Computed values

With AM05, we obtain for HfMoN2 in P-6m2 a calculated band gap of 0.00 eV.

Experiment gives unstrained GeO2 (amorphous) a refractive index of 1.607 (at 589 nm). Calculations on cristobalite-type germanium dioxide in P41212 (+2% biaxial strain in the (110) plane) with HSE06+BSE yield a binding energy E_bind of the lowest momentum-direct exciton of 0.911 eV and a refractive index at 589 nm including excitonic effects of 1.762.